With DFT (PBEsol), we obtain for W diffusion along the fcc Ir Σ3[1-10](112) STGB (remark: the same calculation in r2SCAN missed its lab check) an activation energy for diffusion along [1-10] (including any defect formation energy) of 3.70 eV, an activation energy for diffusion along [11-1] (including any defect formation energy) of 3.87 eV, an activation energy difference relative to bulk diffusion, along the easiest direction of -1.46 eV and a lowest grain-boundary diffusion activation energy relative to bulk, including the segregation energy of -1.51 eV. With RPBE, we obtain for boundary diffusion of Mn in hcp Ru along the (11-21)[1-100] symmetric tilt boundary (remark: the same calculation in r2SCAN missed its lab check) an activation energy for diffusion along [1-100] (including any defect formation energy) of 2.96 eV, an activation energy for diffusion along [11-2-6] (including any defect formation energy) of 2.96 eV, an activation energy difference relative to bulk diffusion, along the easiest direction of -1.68 eV and a lowest grain-boundary diffusion activation energy relative to bulk, including the segregation energy of -1.96 eV. With RPBE, we obtain for C diffusion along the Σ17 (410)[001] symmetric tilt grain boundary in fcc Cu (remark: the same calculation in r2SCAN missed its lab check) an activation energy for diffusion along [001] (including any defect formation energy) of 0.63 eV, an activation energy for diffusion along [1-40] (including any defect formation energy) of 1.25 eV, an activation energy difference relative to bulk diffusion, along the easiest direction of -0.43 eV and a lowest grain-boundary diffusion activation energy relative to bulk, including the segregation energy of -1.18 eV.